Computed values

- LiMn2Si [#225]: r²SCAN formation energy from the elements -0.2 eV atom⁻¹
- MnFeSe2I [#141]: r2SCAN+rVV10 formation energy from the elements -0.6 eV atom⁻¹